* low-density a-InGaZnO4 model with ρ = 5.53 g·cm⁻³, Zn atom (bonded to 4 O; 3.03 Å from the defect) at an O vacancy holding one H (charge -1; as H on metal; the missing O was bonded to 1 In, 2 Ga and 1 Zn; nearest metals Ga at 1.8 Å, In at 2.5 Å, Ga at 2.5 Å, Zn at 2.7 Å and Zn at 2.9 Å): DFT-r2SCAN (remark: such values missed their lab check; a learned potential made the glass; it may ionize in a larger cell; metals trap two of the electrons, and in HSE06 such forms are almost never as stable as charge +1; includes a lasting rearrangement of the glass) quadrupole coupling C_Q of ⁶⁷Zn -22.2 MHz, field-gradient asymmetry η 0.64
* amorphous In-Ga-Zn oxide (In:Ga:Zn = 1:1:2), Zn atom (bonded to 5 O at 1.96 to 2.32 Å), defect-free, quenched sample 4: DFT-r2SCAN (remark: such values missed their lab check; a learned potential made the glass) quadrupole coupling C_Q of ⁶⁷Zn -8.1 MHz, field-gradient asymmetry η 0.58
* amorphous oxide with a metal composition of In:Ga:Zn = 3:1:2, Zn atom (bonded to 3 O and 1 H; to 4 O without the defect; 1.72 Å from the defect) at an O vacancy holding one H (charge +1; as H on metal; the missing O was bonded to 1 In, 1 Ga and 2 Zn; nearest metals Zn at 2.0 Å, Zn at 2.0 Å, In at 2.5 Å, Ga at 2.9 Å and Ga at 3.2 Å): DFT-r2SCAN (remark: such values missed their lab check; a learned potential made the glass) quadrupole coupling C_Q of ⁶⁷Zn -17.2 MHz, field-gradient asymmetry η 0.86
* amorphous In-Zn oxide (In:Zn = 5:1), Zn atom (bonded to 4 O at 1.96 to 2.01 Å), defect-free, quenched sample 1: HSE06 on r²SCAN geometries (remark: such values missed their lab check; a learned potential made the glass) quadrupole coupling C_Q of ⁶⁷Zn -14.9 MHz
* amorphous oxide with a metal composition of In:Ga:Zn = 1:1:4, Zn atom (bonded to 5 O; 2.49 Å from the defect) at interstitial H (charge +1; as a hydroxyl; nearest metals In at 2.5 Å, Zn at 2.5 Å, Zn at 2.5 Å, Zn at 2.7 Å and In at 2.8 Å): HSE06 on r²SCAN geometries (remark: such values missed their lab check; a learned potential made the glass; includes a lasting rearrangement of the glass) quadrupole coupling C_Q of ⁶⁷Zn 17.4 MHz
* amorphous indium zinc oxide with an atomic In:Zn ratio of 1:3, Zn atom (bonded to 5 O; 2.70 Å from the defect) at interstitial H (charge -1; as a hydroxyl; nearest metals Zn at 2.4 Å, Zn at 2.5 Å, Zn at 2.6 Å, Zn at 2.6 Å and Zn at 2.7 Å): LAK on r²SCAN geometries (remark: such values missed their lab check; a learned potential made the glass; it may ionize in a larger cell; metals trap two of the electrons, and in HSE06 such forms are almost never as stable as charge +1) quadrupole coupling C_Q of ⁶⁷Zn 14.3 MHz